First-principles data

crystal & space group & system & functional & mean atomic volume [Å³ per atom] \\
\hline
orthorhombic MgHg2ZnO4 (magnesium mercury zinc oxide) & No. 47 & under 4 GPa & MACE-MPA-0 (machine-learned potential) & 12.7 \\
trigonal GaAlN2 (gallium aluminum nitride) & No. 156 & - & DFT (PBEsol) & 10.9 \\
monoclinic YScIn2N4 (yttrium scandium indium nitride) & No. 6 & (001) biaxial strain, ε = -1.5% & DFT (PBEsol) & 12.4 \\
rhombohedral AsGaInSb & No. 160 & under 6 GPa & DFT (PBE) & 26.9 \\
orthorhombic TaNbS5 (tantalum niobium sulfide) & No. 31 & - & DFT (PBE) & 32.1 \\
Pt3NiSi4 & Pm & - & DFT (PBEsol) & 14.1 \\
rhombohedral Sc2GaAlN4 (scandium gallium aluminum nitride) & No. 160 & under 9 GPa & PET-OMat-S (machine-learned potential) & 9.9 \\
tetragonal Hf2ZrTiO8 (hafnium zirconium titanium oxide) & No. 111 & (001) biaxial strain, ε = -1.5% & PET-OMat-S (machine-learned potential) & 10.8 \\